Computed values

r2SCAN meta-GGA run on Ni₃CoRh₂Ti₂ (Fmmm) finished: ΔHf = -0.51 eV atom⁻¹
r2SCAN meta-GGA run on ordered Al₀.₅In₀.₅As₀.₅Sb₀.₅ (R3m) finished: calculated E_gap = 0.41 eV
GGA-PBEsol run on TiK₂Br₄Cl₂ (I4/mmm) (remark: doubtful) finished: conduction-band effective mass = 1.60 m0
GGA-PBEsol run on AlInO₃ (R3c) finished: directionally averaged hole effective mass (harmonic mean) = 2.681 m0, shear modulus (VRH average) = 101.8 GPa, Hill-averaged Young's modulus = 257.3 GPa, elastic constant C11 = 376.3 GPa, elastic constant C12 = 155.3 GPa
SevenNet-l3i5 (machine-learned potential) run on SnRhZrLi (F4̄3m), -0.75% biaxial strain in the (001) plane finished: E_strained − E_unstrained = 0.267 meV/atom, average in-plane stress (σxx + σyy)/2 (tensile > 0) = -0.326 GPa
OFR2 run on Y3As2Bi (P-3m1), +1.6% biaxial strain in the (0001) plane finished: DOS within ~0.2 eV of EF = 0.164 states/eV per atom, E_strained − E_unstrained = 4.617 meV/atom, average in-plane stress (σxx + σyy)/2 (tensile > 0) = 1.947 GPa
GGA-PBEsol run on CoTi₂ (I4/mcm) finished: ΔHf = -0.29 eV atom⁻¹
SevenNet-l3i5 (machine-learned potential) run on AlNi₂AgO₄ (I4̄2m), -1.2% biaxial strain in the (110) plane finished: lowest Γ-point phonon frequency excluding acoustic modes (imaginary reported as negative) = 49.42 cm⁻¹
SevenNet-0 (machine-learned potential) run on Sn₃PtBa (I4mm) finished: ΔHf = -0.71 eV atom⁻¹
RS-DDH run on CaCd2Zn2Te5 (R3m), +0.75% uniaxial strain along [0001] finished: calculated lowest direct band-gap energy E_dir = 1.597 eV
HISS run on ordered Sb₂Se₂Te₀.₅S₀.₅ (P2/m) finished: calculated E_gap = 0.56 eV
DFT-LDA run on Si₃As₄ (Fd3̄m) finished: DOS within ~0.4 eV of EF = 0.442 states/eV per atom
HSE06 hybrid DFT run on ordered Ga₀.₂₅Al₀.₇₅Sb₀.₂₅As₀.₇₅ (Pmm2) finished: calculated E_gap = 1.39 eV
HISS run on InZnCuSe₃ (Cm) finished: conduction-band effective mass = 0.13 m0
GGA-PBEsol run on CoNi3Mn2 (P2/m) (remark: not the ground state) finished: ΔHf = 0.03 eV atom⁻¹
SevenNet-0 (machine-learned potential) run on Fe₂SrO₆ (P3̄1m) (remark: not the ground state) finished: B0 = 59 GPa
HSE06 hybrid DFT run on MnSr₂O₃ (Immm) finished: B0 = 97 GPa
r2SCAN meta-GGA run on Zn3Al (C2/m), +2% biaxial strain in the (010) plane (remark: doubtful: the k-mesh, or the interpolation on it, may be too coarse) finished: volume = 15.1 Å^3/atom
GGA-PBEsol run on IrRhMo₂ (Pmmm) finished: lowest Γ-point phonon frequency excluding acoustic modes (imaginary reported as negative) = 129.4 cm⁻¹, λ = 0.349, mean free path of electrons at 300 K = 12.73 nm
r2SCAN meta-GGA run on AgCd2GaTe4 (Pmn21) finished: directionally averaged hole effective mass (harmonic mean) = 0.238 m0
HSE06+D3(BJ) run on ReVS₃Te (P3m1) (remark: doubtful: a missing or small moment may come from starting with too little spin, or none) finished: DOS within ~0.2 eV of EF = 0.509 states/eV per atom
GAM run on Au₂As (Fm3̄m) finished: DOS within ~0.2 eV of EF = 0.347 states/eV per atom, average vF = 7.280 10⁵ m/s, direction-averaged Drude plasma frequency = 4.765 eV, ρ0λ averaged over transport directions = 16.36 10⁻¹⁶ Ω m²
AM05 run on PdRuSc₂ (P4/mmm) finished: average vF = 4.948 10⁵ m/s
GGA-PBEsol run on ordered Cd₀.₅Zn₀.₅Te (Pmc2₁), +3% shear strain between [100] and [001] finished: lowest Γ-point phonon frequency excluding acoustic modes (imaginary reported as negative) = 29.55 cm⁻¹